| Crystal | Symmetry | Case | Method | E_f [eV/atom] | experiment |
|---|---|---|---|---|---|
| (Zn0.375Mg0.625)2PN3 | Cmc2_1, no. 36 | random mixed crystal | r2SCAN | -0.91 | - |
| Br6NiSn | P-31c, no. 163 | - | r2SCAN+U+rVV10 | -0.72 | - |
| As2Ni2Sr | I4/mmm, no. 139 | - | r2SCAN | -0.73 | - |
| AgIn0.5Al0.5O2 | R-3m, no. 166 | random mixed crystal | r2SCAN | -1.67 | - |
| dibismuth tetroxide | C2/c, no. 15 | - | r2SCAN | -1.10 | - |
| Y0.75Sr0.25B6 | Pm-3m, no. 221 | random mixed crystal | r2SCAN | -0.48 | - |
| O47W17 | P2/m, no. 10 | - | r2SCAN | -2.31 | - |
| Y1.5In4.5WO12 | R-3, no. 148 | random mixed crystal | r2SCAN | -2.35 | - |
| CrTa2S6 | C2/m | - | r2SCAN+rVV10 | -1.11 | - |
| Cu2CdSi0.625Ge0.375S4 | Pmn2_1, no. 31 | random mixed crystal | r2SCAN | -0.59 | - |
| Ba0.25Ca0.75MoO4 | I4_1/a, no. 88 | random mixed crystal | r2SCAN | -2.74 | - |
| W0.95Hf0.05Se2 | P6_3/mmc, no. 194 | random mixed crystal | r2SCAN+rVV10 | -0.63 | - |
| hexagonal dinickel phosphide | - | - | r2SCAN | -0.49 | formation enthalpy -44 kcal/mol (298 K) |
| AuF5Pb | C2/c, no. 15 | - | r2SCAN+rVV10 | -1.79 | - |
| AgIn(Se0.104S0.896)2 | I-42d, no. 122 | random mixed crystal | r2SCAN+rVV10 | -0.55 | - |
| Sb2Si3O9 | P63/m | - | r2SCAN+rVV10 | -2.49 | - |